DFT results

| crystal | case | theory | remark | result |
|---|---|---|---|---|
| neutral P atom interacting with a neutral Pt atom in vacuum | lowest electronic state found, relative to the separated-atom limit | scalar-relativistic Hartree-Fock | not checked against measurements | V(r = 0.25 Å) 10820.5 eV; V(r = 0.3 Å) 6919.6 eV; V(r = 0.35 Å) 4650.6 eV; V(r = 0.4 Å) 3232.7 eV; V(r = 0.45 Å) 2291.8 eV; V(r = 0.5 Å) 1654.9 eV |
| neutral Si atom interacting with a neutral K atom in vacuum | lowest electronic state found, relative to the separated-atom limit | scalar-relativistic r2SCAN | not checked against measurements | V(r = 0.15 Å) 9539.5 eV; V(r = 0.2 Å) 5486.3 eV; V(r = 0.25 Å) 3455.3 eV; V(r = 0.3 Å) 2356.8 eV; V(r = 0.35 Å) 1706.2 eV; V(r = 0.4 Å) 1220.4 eV |
| neutral H atom interacting with a neutral Re atom in vacuum | lowest electronic state found, relative to the separated-atom limit | scalar-relativistic PBE0 | not checked against measurements; lacks spin-orbit coupling, which matters here | V(r = 1 Å) 7.463 eV; V(r = 1.1 Å) 3.377 eV; V(r = 1.2 Å) 0.822 eV; V(r = 1.3 Å) -0.732 eV; V(r = 1.4 Å) -1.623 eV |
| neutral Cl atom interacting with a neutral Kr atom in vacuum | lowest electronic state found, relative to the separated-atom limit | scalar-relativistic CCSD(T) | not checked against measurements | V(r = 1.5 Å) 19.00 eV; V(r = 1.6 Å) 13.40 eV; V(r = 1.8 Å) 6.658 eV; V(r = 2 Å) 3.217 eV; V(r = 2.2 Å) 1.507 eV; V(r = 2.4 Å) 0.688 eV |
| neutral Ca atom interacting with a neutral W atom in vacuum | lowest electronic state found, relative to the separated-atom limit | scalar-relativistic CCSD(T) | not checked against measurements; lacks spin-orbit coupling, which matters here | V(r = 1.6 Å) 10.09 eV; V(r = 1.8 Å) 4.322 eV; V(r = 2.2 Å) 1.075 eV; V(r = 2.4 Å) -0.057 eV; V(r = 2.6 Å) -0.673 eV |
| neutral K atom interacting with a neutral Mo atom in vacuum | lowest electronic state found, relative to the separated-atom limit | scalar-relativistic Hartree-Fock | not checked against measurements | V(r = 0.6 Å) 838.5 eV; V(r = 0.7 Å) 515.1 eV; V(r = 0.8 Å) 321.9 eV; V(r = 0.9 Å) 202.0 eV; V(r = 1 Å) 131.7 eV; V(r = 1.1 Å) 89.09 eV |
| neutral Kr atom interacting with a neutral Ag atom in vacuum | lowest electronic state found, relative to the separated-atom limit | scalar-relativistic CCSD(T) | not checked against measurements | V(r = 1.8 Å) 7.018 eV; V(r = 2 Å) 3.202 eV; V(r = 2.2 Å) 1.505 eV; V(r = 2.4 Å) 0.733 eV; V(r = 2.6 Å) 0.367 eV; V(r = 2.8 Å) 0.186 eV |
| neutral Mn atom interacting with a neutral Ta atom in vacuum | lowest electronic state found, relative to the separated-atom limit | scalar-relativistic MP2 | not checked against measurements | V(r = 0.9 Å) 200.8 eV |
| neutral As atom interacting with a neutral Sb atom in vacuum | lowest electronic state found, relative to the separated-atom limit | scalar-relativistic PBE0 | not checked against measurements | V(r = 0.3 Å) 10070.1 eV; V(r = 0.35 Å) 6808.8 eV; V(r = 0.4 Å) 4814.0 eV; V(r = 0.45 Å) 3390.5 eV; V(r = 0.5 Å) 2436.7 eV; V(r = 0.6 Å) 1366.8 eV |
| neutral N atom interacting with a neutral Zr atom in vacuum | lowest electronic state found, relative to the separated-atom limit | scalar-relativistic LDA | not checked against measurements | V(r = 0.45 Å) 797.9 eV; V(r = 0.5 Å) 592.2 eV; V(r = 0.6 Å) 341.1 eV; V(r = 0.7 Å) 197.6 eV; V(r = 0.8 Å) 112.6 eV; V(r = 0.9 Å) 61.98 eV |
| neutral P atom interacting with a neutral Lu atom in vacuum | lowest electronic state found, relative to the separated-atom limit | scalar-relativistic LDA | not checked against measurements | V(r = 0.6 Å) 811.7 eV; V(r = 0.7 Å) 474.7 eV; V(r = 0.8 Å) 292.9 eV; V(r = 0.9 Å) 184.6 eV; V(r = 1 Å) 116.3 eV; V(r = 1.1 Å) 72.93 eV |
| neutral Cr atom interacting with a neutral Y atom in vacuum | lowest electronic state found, relative to the separated-atom limit | scalar-relativistic PBE0 | not checked against measurements | V(r = 2 Å) 0.374 eV; V(r = 2.2 Å) -0.062 eV |